Computed values

| Compound | Symmetry | Method | Lowest optical phonon at the zone centre (negative if imaginary) [cm⁻¹] |
|---|---|---|---|
| ordered Zn0.4Cd0.6S0.6Se0.4 | #160 | GGA-PBEsol | 25.33 |